First-principles data

| crystal | symmetry | functional | reflection dip wavelength λ_dip [nm] | reflectance at the dip minimum [%] |
|---|---|---|---|---|
| ScFe2P2 | No. 139 | r²SCAN | 390 | 37 |
| Ca6Au5Sb | Immm | r²SCAN | 440 | 40 |